compound & system & method & remark & E$_{th}$ (thermochemical, 0 K) [eV] \\
\hline
gas-phase dissociative ionization e⁻ + Al(SiMe3)Cl → AlCl⁺ + SiMe3 + 2 e⁻ & - & CCSD(T)//ωB97X-D3(BJ) & not checked against measurements & 10.30 \\
the gas-phase dissociative ionization e⁻ + BH3(NH3) → BH3 + NH3⁺ + 2 e⁻ & - & B2GP-PLYP-D3(BJ)//ωB97X-D3(BJ) & not checked against measurements & 11.14 \\
the gas-phase dissociative electron attachment e⁻ + Nb(NtBu)F2 → Nb(NtBu)F + F⁻ & - & ωB97M-V//ωB97X-D3(BJ) & not checked against measurements & 3.12 \\
gas-phase dissociative electron attachment e⁻ + ZrMeF → ZrF + CH3⁻ & - & B2GP-PLYP-D3(BJ)//ωB97X-D3(BJ) & not checked against measurements; a ground state's spin is unsure; spin-contaminated & 2.97 \\
the gas-phase ion-pair formation e⁻ + IrH(PF3)4 → Ir(PF3)4⁺ + H⁻ + e⁻ & - & B2GP-PLYP-D3(BJ)//ωB97X-D3(BJ) & not checked against measurements & 10.00 \\
gas-phase reaction e + AuBr → Au⁺ + Br + 2e & - & ωB97M-V//ωB97X-D3(BJ) & not checked against measurements & 11.45 \\
ionizing collision of an electron with a free WOBr$_4$ molecule producing WOBr$_3$ + Br⁺ + 2e & - & B2GP-PLYP-D3(BJ)//ωB97X-D3(BJ) & not checked against measurements & 13.99 \\
Ir(CO)⁻ + NH$_3$⁺ ion-pair channel of gas-phase Ir(CO)(NH$_3$) under electron impact & - & PBE0-D3(BJ)//ωB97X-D3(BJ) & not checked against measurements; includes a large, rough spin-orbit shift & 10.63 \\
gas-phase dissociative ionization e⁻ + ZnMe(NEt2) → ZnMe + NEt2⁺ (rearranged) + 2 e⁻ & - & B2GP-PLYP-D3(BJ)//ωB97X-D3(BJ) & not checked against measurements & 8.16 \\
process e⁻ + Ti(OH)$_3$ → Ti(OH)$_2$ + OH⁻ (dissociative attachment, gas phase) & - & r2SCAN-D4//ωB97X-D3(BJ) & not checked against measurements & 3.50 \\
dissociative attachment process e + CrH$_2$ → H + CrH⁻ in the gas phase & - & r2SCAN-D4//ωB97X-D3(BJ) & not checked against measurements; a ground state's spin is unsure & 1.70 \\
gas-phase electron-impact dissociative ionization e + MoO$_2$Cl(NH$_2$) → MoO$_2$Cl⁺ + NH$_2$ + 2e & - & PBE0-D3(BJ)//ωB97X-D3(BJ) & not checked against measurements & 13.24 \\
gas-phase dissociative electron attachment e⁻ + Cu(dmap) → Cu + dmap⁻ & dmap: 1-dimethylamino-2-propoxo & PBE0-D3(BJ)//ωB97X-D3(BJ) & not checked against measurements & 1.15 \\
the gas-phase dissociative ionization e⁻ + AlHCl → AlH + Cl⁺ + 2 e⁻ & - & CCSD(T)//ωB97X-D3(BJ) & not checked against measurements & 16.49 \\
dissociation of an isolated ZrCl$_3$(NSi$_2$H$_6$) molecule into ZrCl$_2$(NSi$_2$H$_6$) and Cl⁻ upon capture of a free electron & - & B2GP-PLYP-D3(BJ)//ωB97X-D3(BJ) & not checked against measurements & 1.55 \\
Cl⁻ + Ag(PH$_3$)⁺ ion-pair channel of gas-phase AgCl(PH$_3$) under electron impact & - & ωB97M-V//ωB97X-D3(BJ) & not checked against measurements & 6.46 \\
dissociative attachment process e + MoO$_2$H → H + MoO$_2$⁻ in the gas phase & - & B2GP-PLYP-D3(BJ)//ωB97X-D3(BJ) & not checked against measurements & 1.14 \\
gas-phase dissociative ionization e⁻ + ZnMe(hfac) → Zn(hfac)⁺ + CH3 + 2 e⁻ & hfac: hexafluoroacetylacetonato & PBE0-D3(BJ)//ωB97X-D3(BJ) & not checked against measurements & 10.95 \\
ionizing collision of an electron with a free S(O)H$_2$ molecule producing H$_2$S + O⁺ + 2e & - & r2SCAN-D4//ωB97X-D3(BJ) & not checked against measurements & 16.60 \\
electron-attachment-induced H$_2$O loss from gas-phase SnH$_2$(OH$_2$) giving SnH$_2$⁻ & - & ωB97M-V//ωB97X-D3(BJ) & not checked against measurements & -0.65 \\
the gas-phase dissociative ionization e⁻ + Hdmap → (CH3)2NCH2C(CH3)OH + H⁺ + 2 e⁻ & parent molecule: 1-dimethylamino-2-propanol & r2SCAN-D4//ωB97X-D3(BJ) & - & 17.22 \\
gas-phase dissociative ionization e⁻ + ZnEtCl → ZnEt⁺ + Cl + 2 e⁻ & - & ωB97M-V//ωB97X-D3(BJ) & not checked against measurements & 11.64 \\
gas-phase dissociative ionization e⁻ + GeMe2Br → GeMeBr⁺ + CH3 + 2 e⁻ & - & ωB97M-V//ωB97X-D3(BJ) & not checked against measurements & 10.34 \\
the gas-phase dissociative ionization e⁻ + n-C3F7OCF=CF2 → CF3CFCF2OCFCF2⁺ (rearranged) + F + 2 e⁻ & parent molecule: perfluoro(propyl vinyl ether) & r2SCAN-D4//ωB97X-D3(BJ) & a ground state's spin is unsure & 13.88 \\
the gas-phase dissociative ionization e⁻ + AlH(NMe2) → Al(NMe2) + H⁺ + 2 e⁻ & - & r2SCAN-D4//ωB97X-D3(BJ) & not checked against measurements & 15.60 \\
gas-phase dissociative ionization e⁻ + Al(tBu)3 → Al(tBu)2⁺ + tBu + 2 e⁻ & - & r2SCAN-D4//ωB97X-D3(BJ) & not checked against measurements & 8.38 \\
the gas-phase dissociative electron attachment e⁻ + 4-MeC6H4NH2 → C7H7⁻ (SMILES Cc1cc[c]cc1) + NH2 & parent molecule: 4-methylaniline & ωB97M-V//ωB97X-D3(BJ) & not checked against measurements & 3.41 \\
gas-phase dissociative electron attachment e⁻ + IrCp(CO)(CNMe) → IrCp(CO) + CNMe⁻ (as loosely held pieces) & CNMe: methyl isocyanide & B2GP-PLYP-D3(BJ)//ωB97X-D3(BJ) & not checked against measurements; a ground state's spin is unsure & 3.47 \\
the gas-phase dissociative ionization e⁻ + GaH3(OMe2) → GaH2(OMe2) + H⁺ + 2 e⁻ & - & r2SCAN-D4//ωB97X-D3(BJ) & not checked against measurements & 17.02 \\
the gas-phase dissociative ionization e⁻ + GeMe2(OH)2 → GeMe(OH)2⁺ + CH3 + 2 e⁻ & - & PBE0-D3(BJ)//ωB97X-D3(BJ) & not checked against measurements & 10.26 \\
gas-phase dissociative ionization e⁻ + ScH(vinyl)2 → ScH(vinyl) + C2H3⁺ + 2 e⁻ & - & B2GP-PLYP-D3(BJ)//ωB97X-D3(BJ) & not checked against measurements & 12.18 \\
the gas-phase dissociative electron attachment e⁻ + SiBr3I → SiBr3 + I⁻ & - & B2GP-PLYP-D3(BJ)//ωB97X-D3(BJ) & not checked against measurements & 0.03 \\